Calculated properties

Compound	Symmetry	Case	Method	Remark	Maximum zone-center phonon frequency (no LO-TO splitting) [cm⁻¹]
SrYAuS3	Cmcm	-	MACE-MPA-0+D3(BJ) (machine-learned potential)	without LO-TO splitting	311
Cd₆SSeTe₄	Cm	-	MACE-MPA-0 (machine-learned potential)	without LO-TO splitting	266
Mn₄C₃O	R3̄m	-	MACE-MPA-0 (machine-learned potential)	without LO-TO splitting	499
Li₂V₂Se₃S	P3m1	-	PET-OMAD-S (machine-learned potential)	without LO-TO splitting	406
ordered TaGa₀.₇₅Al₀.₂₅	Pmm2	-	GGA-PBEsol	without LO-TO splitting	431
ZrSiSe₄	I4₁/amd	-	SevenNet-0 (machine-learned potential)	without LO-TO splitting	455
SrPt₂Zn₃	Cmcm	-	PET-OMat-S (machine-learned potential)	without LO-TO splitting	247
C2H5N7O4	P21/c	-	HSE06+D3(BJ)	without LO-TO splitting	3468
SrK₆F₈	R3̄	-	PET-MAD-S 1.6 (machine-learned potential)	without LO-TO splitting	313
CoAu₂Pd	P4/mmm	-	GGA-PBEsol	without LO-TO splitting	218
ordered AgCl₀.₅I₀.₅	P3m1	uniaxial [112̄0] strain of +1.5%	GGA-PBEsol	without LO-TO splitting	186
LiNa₂F₄	Fd3̄m	-	SevenNet-l3i5 (machine-learned potential)	without LO-TO splitting	372
CsPbH	P2₁/m	-	GGA-PBEsol	without LO-TO splitting	1344
PbGe₇	P4̄m2	-	PET-OMat-S (machine-learned potential)	without LO-TO splitting	262
YTiAu6	Pmm2	-	GGA-PBEsol	without LO-TO splitting	199
ordered Cd₀.₂₅Zn₀.₇₅O	R3̄m	-	SevenNet-0+D3(BJ) (machine-learned potential)	without LO-TO splitting	486
Y2AuPt3	P4mm	-	r²SCAN	without LO-TO splitting	176
Ge2SSe	R3m	-	rVV10	without LO-TO splitting	273
MgCdY₆Sn₄	P4/mmm	-	MACE-MPA-0 (machine-learned potential)	without LO-TO splitting	210
RbUF₆	R3̄	-	LDA+U	doubtful; without LO-TO splitting	603
YCuSTe	R3̄m	-	PET-OMat-S (machine-learned potential)	without LO-TO splitting	288
Sc4PtNi2Ge	R-3m	-	GGA-PBEsol	without LO-TO splitting	255
Cu₃AgSn₅	I4̄m2	-	PET-OMAD-S (machine-learned potential)	without LO-TO splitting	183
Au₆InSb	I4/mmm	-	WC	without LO-TO splitting	158